Calculations on Sc$_{4}$In$_{2}$O [No. 139] with r2SCAN meta-GGA yield a magnitude of the O quadrupole coupling constant of 1.80 MHz and a highest nuclear quadrupole resonance frequency of oxygen of 0.541 MHz.

With r2SCAN meta-GGA, we obtain for Nb$_{4}$InC$_{2}$O [No. 187] an average partial charge on niobium by Bader partitioning of 1.44 e, an average partial charge on indium by Bader partitioning of -0.56 e, an average partial charge on carbon by Bader partitioning of -1.92 e and an average partial charge on oxygen by Bader partitioning of -1.39 e.

With r²SCAN shifted to the HSE06 gap+SOC, we obtain for CsRbSrI$_{4}$ [No. 107] a RI at 589 nm (polarization ⊥ c) of 1.78 and a refractive index at 589 nm for light polarized along c of 1.79.

With r2SCAN meta-GGA, we obtain for Ca$_{2}$ZnGa [No. 225] an average partial charge on calcium by Bader partitioning of 1.30 e, an average partial charge on zinc by Bader partitioning of -1.04 e and an average partial charge on gallium by Bader partitioning of -1.56 e.

Calculations on CsCuTe$_{3}$ [No. 15] with r²SCAN+rVV10 yield a theoretical minimum vertical gap between the valence and conduction bands of 0.36 eV and a theoretical electronic band gap E$_{g}$ with SOC included of 0.20 eV.

With r2SCAN meta-GGA, we obtain for Hf$_{5}$RuZn$_{4}$ [No. 123] a distance between the nearest hafnium and ruthenium atoms of 2.81 Å and a distance between the nearest hafnium and zinc atoms of 2.83 Å.

Calculations on CaMgCu [P-62m] with r2SCAN meta-GGA yield an imaginary part of the interband dielectric function at 3 eV of 5.2 and an imaginary part of the interband dielectric function at 5 eV of 2.4.

With r²SCAN shifted to the HSE06 gap, we obtain for ErPdSb [No. 216] (remark: 4f levels left out) a static index of refraction (electronic only) of 3.89, a high-frequency dielectric constant of 15.1, a n at 589 nm of 4.34, a threshold energy for direct absorption of 1 per micrometer of 1.28 eV, a theoretical absorption onset relative to the band gap of 0.86 eV and a threshold energy for direct absorption of 10 per micrometer of 1.41 eV.

With r2SCAN meta-GGA, we obtain for TiCoNiZn [No. 216] a theoretical E$_{gap}$ of 0.00 eV.

With HSE06 hybrid DFT, we obtain for Ba$_{3}$Rh$_{2}$RuO$_{9}$ [No. 160] a theoretical E$_{gap}$ of 1.40 eV.

Calculations on Mg$_{2}$SiO$_{4}$ [No. 70] with r2SCAN meta-GGA yield an energy separation between the two highest valence bands of 0.16 eV.

With r2SCAN meta-GGA, we obtain for YZrNi$_{2}$ [No. 38] a DOS at the Fermi level of 0.74 per eV per atom.